DFT results

1. Ba<sub>2</sub>Ni<sub>2</sub>Cu (R-3m, No. 166): r2SCAN meta-GGA formation energy -0.02 eV per atom
2. Mg<sub>2</sub>Zr<sub>3</sub>H<sub>10</sub> (R-3m, No. 166): DFT (PBEsol) volume 8.8 Å³ per atom
3. Ti<sub>6</sub>Sb<sub>2</sub>O (P-3m1, No. 164): DFT (PBEsol) density 6.52 g/cm³, energy above competing phases 17 meV/atom, states at Fermi level 0.99 per eV per atom
4. RuAsTe (P2<sub>1</sub>/c, No. 14): r²SCAN+rVV10 volume 19.7 Å³ per atom
5. Fe2CrWN4 (Cmcm): HSE06 hybrid DFT calculated band gap 0.00 eV
6. NaPd<sub>3</sub>TlPb<sub>4</sub> (P6/mmm, No. 191): r2SCAN meta-GGA formation energy -0.21 eV per atom
7. PtCd (P4/mmm, No. 123): r2SCAN meta-GGA net magnetic moment 0.00 μB per atom
8. Li2BaY4Te6 (R3m): r2SCAN meta-GGA density 5.49 g/cm³, energy above competing phases 43 meV/atom, cohesive energy 4.23 eV/atom, states at Fermi level 0.37 per eV per atom
9. Be<sub>2</sub>NiO<sub>3</sub> (P4<sub>2</sub>/mmc, No. 131), temperature: 300: Boltzmann equation in the hybrid HSE06 mean lattice thermal conductivity at 300 K by the Boltzmann equation in HSE06 129.03 W/(m K), lattice thermal conductivity in its worst direction at 300 K by the Boltzmann equation in HSE06 52.08 W/(m K), ratio of the best direction's lattice thermal conductivity to the worst's at 300 K by the Boltzmann equation in HSE06 3.22, mean width of the phonons, as a share of their frequency, at 300 K by the Boltzmann equation in HSE06 0.22 %, share of the lattice thermal conductivity that is tunnelling between modes at 300 K by the Boltzmann equation in HSE06 0.25 %
10. TlBaLaSc<sub>2</sub>Se<sub>2</sub>S<sub>4</sub> (Cc, No. 9): HSE06 hybrid DFT calculated least direct gap 2.43 eV
11. Ba3V2O8 (R-3m), temperature: 600, mass of: Ba, mass: 24.3: Boltzmann equation in r²SCAN+U, with Ba's mass set to 24.3 mean width of the phonons, as a share of their frequency, at 600 K by the Boltzmann equation in r2SCAN+U, with one element's mass changed 16.72 %
12. Hf19N18 (R-3): r2SCAN meta-GGA bulk modulus 271 GPa